isolated slab with 6 metal-atom layers built from bulk P21/c HfO<sub>2</sub> in the (001) orientation, Lu-doped on Hf sites in a 2×1 cell, 2 Lu and 1 O vacancy per 53 Å² cell, bare, dopants in the outermost cation layer by r2SCAN on r2SCAN+rVV10 geometries (remark: not checked against measurements) -> solution energy of Lu taking up bixbyite Lu<sub>2</sub>O<sub>3</sub> and giving off monoclinic HfO<sub>2</sub> -0.016 eV per Lu, change in vacuum-level offset upon doping (face nearer the dopants minus far face) -0.41 eV